Computed values

Q: What does GGA-PBEsol give for bcc strontium(3 1 1) surface (6.5 Å film) (remark: doubtful)?
A: The density of states within about 0.2 eV of the Fermi level is 1.221 states/eV per atom.

Q: What does DFT-LDA give for the (001) surface of thenardite (Na2SO4) (Fddd) (15.6 Å film)?
A: The ionization potential is 7.13 eV.

Task: estimate the r²SCAN result for Sc₃BiO₄Se₂ (Amm2) (remark: doubtful: it includes the strain energy of another functional's geometry).
Answer: energy of formation -2.62 eV per atom

Task: estimate the LAK result for Ru on the Fe site (next to 4 Co and 8 Ni) in Fe₂Co₃Ni₃ (P4mm) (25% Ru).
Answer: density of states within about 0.4 eV of the Fermi level 0.592 states/eV per atom, spin polarisation near the Fermi level -55.34 %, net spin moment of the cell 25.62 μB and largest spin moment on one atom 3.109 μB

Task: estimate the PBE+D3(BJ) result for ordered Ga₀.₆Al₀.₄Sb(1 0 0) surface (I4̄m2) (4.4 Å film) (remark: doubtful: it includes the strain energy of another functional's geometry).
Answer: surface energy 0.62 J/m²

Task: estimate the WC result for FeCo₂Si₆(101̄0) surface (P3̄m1) (6.5 Å film) (remark: doubtful).
Answer: work function 4.64 eV

Q: What does PBE0@PBE give for In₂GaP₂As(1 0 0) surface (Imm2) (8.2 Å film)?
A: The ionization potential is 5.84 eV.

Task: estimate the r²SCAN result for Al₆As₅P(0 1 0) surface (Cm) (6.0 Å film).
Answer: surface energy 0.92 J/m²

Task: estimate the DFT-LDA result for ordered W₀.₆Mo₀.₄(1 0 0) surface (C2/m) (6.4 Å film).
Answer: work function 4.64 eV

Q: What does r²SCAN give for a (100) film of manganese aluminum germanide (about 10 Å thick, with Fe for the outermost Mn)?
A: The net moment is 0.80 μB per atom.

Task: estimate the GGA-PBE result for a sheet of HfSSe (P3m1) (3 layers) (remark: doubtful).
Answer: electron affinity 5.36 eV

Q: What does PBEsol+D3(BJ) give for defect chalcopyrite CdAl2Te4 (I-4)?
A: The energy of formation is -0.32 eV per atom.

Q: What does GGA-PBEsol give for AgAsO₂(0 0 1) surface (C2) (12.6 Å film)?
A: The surface energy is 0.33 J/m².

Task: estimate the DFT-LDA result for a sheet of Si₂Ge₂H (with Cl for the outermost H).
Answer: electron affinity 5.56 eV

Q: What does GGA-PBEsol give for CsAgCl2 (P4/mmm)?
A: The density is 4.155 g/cm³, the mean distance to the nearest neighbour is 3.128 Å, the mean distance from Cs to its 6 nearest neighbours is 3.146 Å and the mean distance from Ag to its 6 nearest neighbours is 3.146 Å.

Q: What does rVV10 give for ordered WTaS₁.₅Te₂.₅ (P3m1)?
A: The density is 8.422 g/cm³, the mean distance to the nearest neighbour is 2.670 Å, the lattice constant a is 3.500 Å, the lattice constant c is 27.20 Å and the mean distance from Te to its 3 nearest neighbours is 2.790 Å.

Q: What does GGA-PBE give for Sc₄CdPb(112̄0) surface (P6̄m2) (10.0 Å film)?
A: The density of states within about 0.2 eV of the Fermi level is 1.386 states/eV per atom.

Q: What does GGA-PBEsol give for a neutral In monovacancy (site 2 of 2) in ordered InGa₀.₅Al₀.₅S₃ (R3) (30-atom cell, from the pure elements)?
A: The defect formation energy is 4.89 eV.

Q: What does GGA-PBE give for InGaPAs (Cm)?
A: The shortest distance between two atoms is 2.442 Å.

Q: What does GGA-PBEsol give for sodium trifluorozincate(0 0 1) surface (Pnma) (5.4 Å film)?
A: The ionization potential is 7.17 eV.

Task: estimate the GGA-PBEsol result for disodium acetylide (Immm).
Answer: highest zone-centre vibration of the computed cell 1869 cm⁻¹

Q: What does GGA-PBEsol give for Na₂MgCl₄(1 0 0) surface (Pbam) (17.2 Å film)?
A: The ionization potential is 6.73 eV.

Task: estimate the DFT-LDA result for B2 AlCo (Pm-3m) (remark: doubtful: it includes the strain energy of another functional's geometry).
Answer: energy of mixing from Al and Co in the Fm-3m structure -691.3 meV/atom

Task: estimate the r²SCAN result for Cu₆PtNi (P6̄m2).
Answer: density 11.04 g/cm³, mean distance to the nearest neighbour 2.536 Å, lattice constant a 5.139 Å, lattice constant c 4.177 Å and mean distance from Cu to its 12 nearest neighbours 2.565 Å

Q: What does DFT-LDA give for a (110) film of CsI (about 10 Å thick, with Rb for the outermost Cs)?
A: The ionization potential is 4.95 eV.

Q: What does GGA-PBE give for β-iron monoboride(0 0 1) surface (Pnma) (6.0 Å film)?
A: The density of states within about 0.2 eV of the Fermi level is 0.626 states/eV per atom, the spin polarisation near the Fermi level is -43.26 % and the largest spin moment on one atom is 2.006 μB.

Q: What does MACE-MPA-0 (machine-learned potential) give for the (010) surface of HfO2 (P21212) (7.7 Å film)?
A: The surface energy is 2.50 J/m².

Task: estimate the PBEsol+D3 result for ordered InSe₀.₅S₀.₅(1 0 0) surface (Pmn2₁) (6.0 Å film).
Answer: ionization potential 5.30 eV

Q: What does rev-vdW-DF2 give for a sheet of boron nitride (P6̄m2) (3 layers)?
A: The ionization potential is 5.95 eV.

Task: estimate the HSE result for TiGe₂O₆(0 0 1) surface (C2) (17.3 Å film).
Answer: electron affinity 4.10 eV

Q: What does PET-MAD-S 1.6 (machine-learned potential) give for LaTh₃Zn₂ (Fmm2)?
A: The bulk modulus is 56 GPa.

Q: What does r²SCAN give for B substituting for C (next to 3 Hf and 3 Zr) in HfZr4C2N3 (Cm) (1 in 6)?
A: The density of states within about 0.4 eV of the Fermi level is 0.247 states/eV per atom.